First-principles data

tetragonal Ni5Cu4 in No. 139
functional: DFT-r2SCAN
electronic DOS in a window of about ±0.2 eV centered on the Fermi energy: 0.963 states/eV per atom
electron spin polarization in an energy window around EF: -63.93 %

DyPd2Sn in Fm-3m, (110) surface, 9.5 Å film
functional: DFT-PBEsol
remark: doubtful
net magnetization: 1.17 μ_B/atom

tetragonal ordered W0.5Mo0.5Pd2 in No. 123
functional: r2SCAN-L
electronic DOS in a window of about ±0.2 eV centered on the Fermi energy: 0.784 states/eV per atom

cubic Zr6AgZn in No. 200
functional: DFT-r2SCAN
electronic DOS in a window of about ±0.4 eV centered on the Fermi energy: 0.993 states/eV per atom